Computed values

r²SCAN+rVV10 gives dimethylbis(methylcyclopentadienyl)hafnium adsorbed on model Ru native oxide: disordered RuO<sub>2</sub> overlayer on Ru(0001), 3.8 OH per nm² (lateral cell area: 1.57 nm²) (remark: one patch of a glass that a learned potential made) a shortest distance from the molecule's C to the surface's Ru of 2.16 Å, an elongation of the molecule's most stretched Hf-C bond on adsorption of 14 % and a net Bader charge of the adsorbed molecule of 0.57 e.
r²SCAN+rVV10 predicts that bis(ethylcyclopentadienyl)ruthenium adsorbed on a full inhibitor layer of (3-aminopropyl)triethoxysilane (bound by APTES → SiC9H22NO3* + ½ H2; 1.3 per nm²), less one molecule per cell, on bare (0001) face of ruthenium (lateral cell area: 1.57 nm²) has a shortest distance from the molecule's C to the surface's Ru of 2.17 Å, a shortest distance from the molecule's Ru to the surface's Ru of 2.48 Å, a height of the precursor's Ru above the undisturbed layer's top heavy atom of -4.2 Å and a net Bader charge of the adsorbed molecule of -0.65 e.